Computed values

- (111) face of silicon with I at a coverage of 2.6 nm⁻² substituting for H in an original termination of one H per outermost atom, recoil ejection of SiI from the surface, kick along the outward normal to the group SiI as a whole, which has 3 Si-Si bonds to the surface and whose Si lies 2.48 Å below the highest atom, 1.15 nm² cell at 0 K: r2SCAN molecular dynamics (remark: not checked against measurements; it's so stretched that it may come apart) estimated residual outward kinetic energy of SiI after escape, for a recoil energy of 30.77 eV 19.76 eV